Calculated properties

| compound | symmetry | system | functional | remark | result |
|---|---|---|---|---|---|
| gaseous HfO | - | name: hafnium monoxide | ωB97X-D3(BJ) | - | Hf partial atomic charge (Hirshfeld) 0.47 e; O partial atomic charge (Hirshfeld) -0.47 e |
| fcc Ir | Fm-3m | Mn migration by the vacancy mechanism, path: the lowest for long-range travel, on Ir's site, paired with a vacancy of Ir | r2SCAN meta-GGA | a rival form or path lies close; the same calculation in PBEsol missed its lab check | lowest principal value of the elastic dipole difference, saddle point minus orientation-averaged ground state (positive = expansive) -3.0 eV; middle principal value of the elastic dipole difference between the transition state and the orientational average of the ground state, positive for expansion 3.8 eV; maximum eigenvalue of the elastic dipole difference P_saddle − ⟨Pgs⟩, with ⟨ ⟩ the average over orientations (positive = expansive) 15.8 eV |
| ZnO (zinc oxide) | - | Li-Cu pair (Li_i–Cu_Zn), minimum-energy configuration at every charge state | r2SCAN meta-GGA | not checked against measurements | (+/0) thermodynamic transition level above the valence band edge 0.63 eV; pressure coefficient of ε(+1/0) − EV 15 meV/GPa; pressure derivative of the (+1/0) level depth below the conduction-band minimum -5 meV/GPa |
| gas-phase reaction Bi(OtBu)3 + NH3 → Bi(NH2)(OtBu)2 + tBuOH | - | - | ωB97M(2)//PBE0-D3(BJ) | not checked against measurements; the barrier from the reactants' complex may be much higher | single-step enthalpy of the transition state relative to separated reactants at 298 K 67.8 kJ mol⁻¹ |
| (101) face of alpha-cristobalite SiO2 carrying 4.9 hydroxyls per square nanometre as single silanols | - | C atom (bonded to 3 C and Mg; one of 2 alike) of intact adsorbed Mg(EtCp)2, θ = 0.61 nm⁻² | HSE06 ΔSCF on r²SCAN+rVV10 geometries | its lab check passed, but had no case like this | BE(C 1s) relative to E_vac of the surface prior to adsorption (single-line experimental calibration) 288.89 eV |
| reduced-density amorphous InGaZnO4 (ρ = 4.75 g cm⁻³) | - | Ga atom (bonded to 4 O at 1.82 to 1.87 Å) (the higher in coupling of 2 such), defect-free quenched configuration #5 | r²SCAN with semicore states | such values missed their lab check; a learned potential made the glass | nuclear quadrupole coupling constant C_Q of ⁷¹Ga -5.5 MHz |
| bare anatase TiO2(101) slab | - | ordered monolayer of the thiol C11H24S (R-SH → RS* + H*, R = undecyl, H* on a surface anion), molecular coverage 2.58 nm⁻², 1 per periodic cell | r²SCAN+rVV10 on rev-vdW-DF2 geometries | not checked against measurements; protons moved, so the layer isn't quite the equation's product | monolayer formation energy per molecule from the uncoated substrate and the vapor (negative values favorable) -1.74 eV |
| clean W(110) | - | reaction Si(nPr)Cl3 → SiC3H7Cl* + Cl* + Cl* (in which further bonds part too; Si(nPr)Cl3 = trichloro(propyl)silane), 10 Pa gas pressure, 1.13 nm² cell | transition-state theory on r²SCAN+rVV10 | this method missed its lab check on sticking probabilities; a lower path may exist | log₁₀ of the Arrhenius prefactor for the surface reaction starting from the adsorbed state, in s⁻¹, at 250 °C 12.6; log10 of the surface reaction rate constant relative to the adsorbed state, k in s⁻¹, T = 250 °C 9.0 |
| CH3OH/Ru(0001) adsorption system | - | - | detailed balance with unit sticking on optB88-vdW//rev-vdW-DF2 | the same calculation in rev-vdW-DF2 missed its lab check on binding energies | log10(k_des/s⁻¹) at 200 °C 8.4; log10(k_des/s⁻¹) at 300 °C 9.6; log10(k_des/s⁻¹) at 400 °C 10.5 |
| TiN (titanium nitride) | No. 225 | Al dopant at an Ti lattice site, cation-plane coherent TB on (111), | RPBE on r²SCAN geometries | not checked against measurements | ΔE_seg (site adjacent to the fault plane, nearest position, negative = segregation favored) 1.048 eV; E_seg at the most stable site near the fault, negative for binding -0.107 eV |
| amorphous In-Ga-O with In:Ga = 3:1 | - | Ga atom (bonded to 5 O at 1.86 to 1.99 Å), defect-free quenched configuration #4 | r2SCAN meta-GGA | such values missed their lab check; a learned potential made the glass | nuclear quadrupole coupling constant C_Q of ⁷¹Ga 16.1 MHz; asymmetry parameter η of the electric field gradient tensor 0.47 |
| otherwise hydrogen-covered silicon (110) face | - | band of the Si-H stretch of SiH2 bonded to two Si (2 modes per cell) at the reacting site after the step Si2H6(g) → Si2H5* + H* (at two bonded surface atoms (bare Si and bare Si)), slab model with a cell area of 1.3 nm² | rev-vdW-DF2 | the product may have lower forms | harmonic vibrational frequency (intensity-weighted average) 2097 cm^-1 |
| reaction of SiH2I2 with Si2H6 to form SiH3SiH2I and SiH3I in the gas phase | - | - | ωB97M-V//ωB97X-D3(BJ) | not checked against measurements | enthalpy change from reactants to products at 298 K -3.3 kJ mol⁻¹; Gibbs free energy of reaction at 100 °C and 1 bar -7.5 kJ mol⁻¹; Gibbs free energy of reaction at 200 °C and 1 bar -8.6 kJ mol⁻¹; Gibbs free energy of reaction at 300 °C and 1 bar -9.6 kJ mol⁻¹; Gibbs free energy of reaction at 400 °C and 1 bar -10.6 kJ mol⁻¹ |
| the reaction NO* → N* + O* on Al/Ni-terminated NiAl(110) | - | - | rev-vdW-DF2 | not checked against measurements | surface reaction energy ΔE, each adsorbate in its own cell -2.55 eV |
| interstitial Cl in a non-crystalline In-Ga-Zn mixed oxide (In:Ga:Zn = 1:1:4 by moles of metal) | - | charge -1, as a chloride ion, with Cl bonded to Zn at 2.50 Å, Zn at 2.83 Å, In at 2.84 Å | r2SCAN meta-GGA | a learned potential made the glass | maximum harmonic wavenumber ν̃_max of the defect atoms, host held fixed 213 cm^-1; Bader partial charge on that chlorine -0.72 e |
| Al (aluminum) | No. 225 | isolated [110] wire in vacuum, 1 nm in diameter,, resolved by projection on spheres around the atoms, axial current, 300 K, 14 atoms in the 1D unit cell | r2SCAN meta-GGA | - | ballistic conductance projected onto the under-coordinated atoms, normalised to the total 71.0 % |
| wet-etch step in which aqueous F⁻ breaks the Si-Ge bond of the SiGe cluster model SiH(GeH3)(SiH3)-GeH3 | - | 3 extra explicit H2O, [etchant] = 1 M, associative pathway | r²SCAN-D4/SMD//B3LYP-D4 | this method missed its lab check; no saddle was found, so a constrained structure stands in for it | ΔG of TS2 vs. separated reactants (Si–Ge cleavage, 25 °C) 86.2 kJ mol⁻¹ |
| gas-phase dissociative ionization e⁻ + RhCp(C2Me2)(CO) → Rh(C2Me2)(CO)⁺ + Cp + 2 e⁻ | - | C2Me2: 2-butyne | B2GP-PLYP-D3(BJ)//ωB97X-D3(BJ) | not checked against measurements | thermochemical onset at 0 K 10.57 eV |
| clean Cu(111) | - | intact adsorbed PH3, θ = 1.14 nm⁻² | r²SCAN on r²SCAN+rVV10 geometries | - | Φ_(surface+adsorbate) 4.04 eV |
| Ti(N(CH3)2)4* dissociation to Ti(N(CH3)2)3* + N(CH3)2* on the Al termination of Al3Ti(110) | - | - | harmonic transition-state theory on RPBE//rev-vdW-DF2 | the barrier may be too low, as DFT didn't follow the whole path; the reactant is unbound in this method, so this means little | decadic logarithm of the forward rate coefficient in s⁻¹ at 200 °C 10.3; decadic logarithm of the forward rate coefficient in s⁻¹ at 300 °C 10.9; decadic logarithm of the forward rate coefficient in s⁻¹ at 400 °C 11.3 |
| Mn substituting for Al at the Σ5 (210)[001] symmetric tilt grain boundary in L12 Al3Sc | - | 0.89 at/nm² of solute | r2SCAN meta-GGA | not checked against measurements | most-stable-site segregation energy, bulk Al3Sc same-site reference, negative when bound -0.58 eV |
| SiCl3N(CH3)2 adsorbed on Si-terminated Mo3Si(110) | - | - | optB88-vdW//rev-vdW-DF2 | the same calculation in rev-vdW-DF2 missed its lab check; an adsorbed state has a lower form, perhaps behind a barrier | adsorption energy, with more negative values meaning stronger binding -0.90 eV; E_f vs. CH4(g), NH3(g), SiH4(g), HCl(g) and H2(g) -2.12 eV |
| B-doped wurtzite AlN with B on 4.17% of cation sites | - | (0001) film, equibiaxial strain -1%, one SQS realization (Al46B2N48), single polarization domain | DFT-LDA | not checked against measurements | second-order elastic constant C11 424 GPa; second-order elastic constant C12 161 GPa; second-order elastic constant C13 116 GPa; second-order elastic constant C33 410 GPa; second-order elastic constant C44 114 GPa |
| CsCl-type RuAl(110) under a thin melt-quenched TiN layer | - | layer of 44 atoms per nm², mean of 2 samples, 101 Å² surface cell | LAK + Boltzmann transport | the same calculation in r2SCAN missed its lab check on pure metals; a learned potential made the layer; so thin a layer can crystallize, which makes the result depend on the cell | 1 − p, with p the Fuchs specularity parameter (0 for specular reflection) 0.586; resistivity size-effect coefficient per surface, Δρ × t, thick-film limit, average over current directions 6.42 μΩ cm nm; thickness-normalised excess resistivity Δρ·d for one surface of a thick film, current in the [001] direction 2.79 μΩ cm nm; thickness-normalised excess resistivity Δρ·d for one surface of a thick film, current in the [1-10] direction 10.06 μΩ cm nm |